Simulation summary

Within MACE-MPA-0 (machine-learned potential), FeNi4 [I4/m] is found to have a shear modulus (Hill average) of 93.98 GPa, a Young's modulus (Hill average) of 244.1 GPa, an elastic constant C11 of 304.4 GPa, an elastic constant C12 of 135.9 GPa, an elastic constant C13 of 167.0 GPa and an elastic constant C33 of 268.7 GPa.
LiMgYAg [Pmm2, No. 25] (4/4 superlattice) was studied in PBEsol, where its volume equals 21.0 Å³/atom.